Compound	Method	Remark	Breaking Ru-C bond distance at the TS [Å]	Imaginary frequency of the transition state (magnitude, rigid slab) [1/cm]	net Bader charge on the adsorbate in the activated complex [e]	ZPE(TS) − ZPE(reactant state) [eV]
reaction RuO(EtCp)* → RuO* + (EtCp)* on Ru(10-11)	rev-vdW-DF2	DFT didn't follow the whole path	2.68	63	-0.93	-0.08